Sn7AuHf10 (P-31m) | r2SCAN meta-GGA | optical dielectric constant (real part, 633 nm) 4.1 | imaginary part of the dielectric function at 633 nm 18